DFT results

DFT (PBE) predicts that La₂RuAlO₆ (lanthanum ruthenium aluminum oxide) [P4/mmm] (remark: doubtful) has a spin polarisation near the Fermi level of 0.79 % and a largest spin moment on one atom of 0.436 μB.

DFT (r2SCAN) gives HfVN₂ (hafnium vanadium nitride) [P4/mmm] (remark: doubtful) a spin polarisation near the Fermi level of 46.05 % and a largest spin moment on one atom of 1.888 μB.

DFT (PBEsol) predicts that intermetallic CeAlSn [I4₁md] has a spin polarisation near the Fermi level of 83.57 % and a largest spin moment on one atom of 0.788 μB.

DFT (PBE) predicts that LuMn5 [P6/mmm] (on the lattice of LuNi5) (remark: doubtful) has a spin polarisation near the Fermi level of 48.56 %.

DFT (PBE) gives antiperovskite Fe₃GaN a spin polarisation near the Fermi level of -11.82 % and a largest spin moment on one atom of 1.816 μB.

LDA (VWN) gives VWCrN₃ (vanadium tungsten chromium nitride) [P3m1] (keeping the TaWCrN₃ lattice) (remark: doubtful: the result may owe much to the strain of another method's geometry) a spin polarisation near the Fermi level of 72.25 % and a largest spin moment on one atom of 1.459 μB.

DFT (PBE) predicts that Lu₂VCrO₆ (lutetium vanadium chromium oxide) [P4/mmm] (remark: doubtful) has a spin polarisation near the Fermi level of 33.16 %.

DFT (PBEsol) gives Ba₂RuSnO₆ (barium ruthenium tin oxide) [P4/mmm] (remark: doubtful) a spin polarisation near the Fermi level of 6.77 % and a largest spin moment on one atom of 0.184 μB.

DFT (PBEsol) predicts that intermetallic Cr₂MnPt₃Ni₂ [Cmmm] (remark: not the ground state) has a spin polarisation near the Fermi level of 29.39 %.

DFT (PBE) predicts that Sr2FeNiO6 [P4/mmm] (remark: doubtful) has a spin polarisation near the Fermi level of -40.91 %.

DFT (PBEsol) gives NaLaFeTaO6 [F-43m] (at 6 GPa) (remark: doubtful) a spin polarisation near the Fermi level of -100 % and a largest spin moment on one atom of 0.902 μB.

DFT-LDA predicts that CoRuGeSi [P21] (remark: doubtful: the average over energy may be far from the value at the Fermi level itself, and can even change the other way) has a spin polarisation near the Fermi level of -11.17 %.

DFT (PBE) gives Fe4Co [R-3m] a spin polarisation near the Fermi level of -5.96 % and a largest spin moment on one atom of 2.585 μB.

revPBE predicts that NbTi3O8 [C2/m] (remark: doubtful: the run may have ended in a false, metastable or unconverged electronic or spin state) has a spin polarisation near the Fermi level of 5.93 % and a largest spin moment on one atom of 0.034 μB.

DFT (r2SCAN) gives VSn₂S₆ (vanadium tin sulfide) [P3̄m1] (at a pressure of 1 GPa) a spin polarisation near the Fermi level of 92.68 % and a largest spin moment on one atom of 1.394 μB.

DFT (PBEsol) predicts that intermetallic Cr₂Ni₃Zn [P4/mmm] has a spin polarisation near the Fermi level of 3.98 %.